Calculated properties

LiTlZn2S4 [I-42m] by r2SCAN+rVV10 => G 23 GPa, Young modulus 62 GPa
V2O4(SeO3) [P212121] by r2SCAN => bulk modulus K 26 GPa
Hg11Te12 [Pmm2] by r2SCAN+rVV10 => net magnetic moment μ 0.00 μ_B/atom
Nd4TeSe5 [I-4] by r2SCAN => ΔHf -2.09 eV per atom
CaAu2O2 [I41/amd] by r2SCAN+rVV10 => net magnetic moment μ 0.00 μ_B/atom
anti-K2NiF4-type Ca4Bi2O, La substitutional on Ca by a hydrogen-like model (on r2SCAN+rVV10's band mass) (remark: a hydrogen-like estimate) => depth of the deepest CTL from the closest band edge (HSE06 hybrid functional) 0.01 eV, lanthanum donor binding energy below the conduction band edge with the HSE06 hybrid functional 0.01 eV
HgSCl [C2/m] by r2SCAN+rVV10 => mass density 6.47 g/cm3, cohesive energy Ec 2.15 eV per atom
Li6Nb5WOF35 [P1] by DD-RSH-CAM => bandgap calculated with the DD-RSH-CAM functional 9.28 eV
Ru2Pt [R-3m] by r2SCAN => G 133 GPa, Young modulus 348 GPa
PbSi2O5 [P21/c], (001) face by r2SCAN => specific surface energy 0.39 J/m^2
BaHSi2B2O8F [Cm] by r2SCAN => mass density 3.82 g/cm3, energy relative to the most stable decomposition products 60 meV/atom, cohesive energy Ec 6.09 eV per atom
Zr2AgH3 [P4/nmm], (102) face by r2SCAN => WF 3.96 eV